Computed values

| formula | symmetry | case | functional | remark | result |
|---|---|---|---|---|---|
| β-Ga2O3 (C2/m) with substitutional Br_O at a concentration of 1.6×10²¹ cm⁻³ (2.78% of O sites) | - | periodic array of neutral dopants, site beside 3 Ga (1 of them tetrahedral), at the undoped r2SCAN lattice, no spin-orbit coupling | r2SCAN | not checked against measurements; forms that distort the whole host were lower | rigid-band E_F − E_CBM of the pure host at equal electron concentration 1.358 eV; Fermi-level DOS of the undoped crystal in the rigid-band approximation (RBA) at the same electron density n 2.3e+21 per eV per cm³ |
| amorphous Ga2O3 | - | Ga atom (neighbours O at 1.81, 1.86, 1.86 and 1.86 Å; nearest metal Ga at 2.78 Å; 4.67 Å from the defect) at an O vacancy (charge +1; the missing O was bonded to 3 Ga; nearest metals Ga at 1.7 Å, Ga at 2.5 Å, Ga at 2.6 Å, Ga at 3.6 Å and Ga at 3.6 Å) | LAK on r2SCAN geometries | not checked against measurements; a learned potential made the glass; the isotropic part lacks core polarization; this form is never the stable one in HSE06 | isotropic average Tr(A)/3 of the ⁶⁹Ga hyperfine tensor 46.9 MHz; ⁶⁹Ga hyperfine tensor eigenvalue closest to zero 44.5 MHz; intermediate-magnitude ⁶⁹Ga A-tensor principal component 44.6 MHz; largest-magnitude principal value of the ⁶⁹Ga hyperfine tensor 51.6 MHz |
| gaseous W(CF3)Cl5⁺ | - | doublet, cation of: pentachloro(trifluoromethyl)tungsten | ωB97X-D3(BJ) | - | zero point energy (ZPE) 0.586 eV |
| (100)-oriented 180° domain boundary in polar orthorhombic Hf0.5Zr0.5O2, space group Pca2_1 | - | with the tetragonal pattern reversed and the polar layers in register, cations ordered in planes that alternate along c, at -2% biaxial strain across the polar axis | r2SCAN+rVV10 | - | Hf mean bond length (domain interior) 2.126 Å; Zr mean bond length (domain interior) 2.142 Å; average length of the bonds formed by Hf at the domain boundary 2.136 Å; average length of the bonds formed by Zr at the domain boundary 2.153 Å; mean hafnium bond length at the transition state of the moving domain wall 2.116 Å; mean zirconium bond length at the transition state of the moving domain wall 2.154 Å |
| O-substituted wurtzite AlN (anion-site fraction 6.25%) with compensating cation vacancies (cation-site fraction 2.08%) | - | (0001) thin film biaxially strained by -2%, Al47N45O3 simulation cell | r2SCAN+rVV10 | - | crystallographic density 3.351 g cm⁻³; effective polar phonon frequency for E ⊥ c 710 cm^-1; c-axis effective polar phonon wavenumber 633 cm^-1 |
| alpha-aluminium oxide | R-3c | Fe_Al defect, charge 0, spin 5/2, about C3 symmetry, nucleus: Al with 6 O at 1.84 to 1.97 Å, 3.22 Å from the atom with the most spin, mean of 3 alike | r2SCAN on HSE06 geometries | - | ²⁷Al C_Q 1.96 MHz; spin density integrated over the atom's Voronoi cell 0.003 electrons |
| wurtzite aluminum nitride | P6_3mc | As_N defect, charge +3, spin 1/2, about C1 symmetry, nucleus: Al with 3 N at 1.83 to 1.87 Å and 1 As at 2.28 Å, 2.28 Å from the atom with the most spin | DD-PBE0 on HSE06 geometries | the isotropic part lacks core polarization | isotropic ²⁷Al HFCC -14.0 MHz; axial hyperfine coupling constant b of ²⁷Al with A∥ = a + 2b 0.14 MHz |
| bare Cu2O(111) | - | reaction Cu(CH3COO)* + H* (on O) → Cu vacancy holding 1 H + Cu(CH3COO)(g) at a top Cu atom (originally bonded to 1 O), 1.24 nm² cell | RPBE//r2SCAN+rVV10 | not checked against measurements; a state may be metastable; another spin state is close in energy; its electronic state is in doubt | E_des of the etch product 2.37 eV |